Simulation summary

- O vacancy near the HfO2/Ga-terminated GaAs(001) interface, 5.7 Å into the amorphous HfO2 from interface 2, the lower cation-terminated (001) face of GaAs against HfO2, at a site bonded to 3 Hf: HSE (remark: one site in one model; one charge is only metastable; not converged with the cell's size; this method missed its lab check; includes rebonding) ε_vert(0→+1) − E_VBM(GaAs) 0.96 eV, ionic relaxation energy in charge state +1 after a vertical transition from charge state 0 1.89 eV, mass-weighted structural difference between the equilibrium geometries in charge states +1 and 0 27.1 amu^½ Å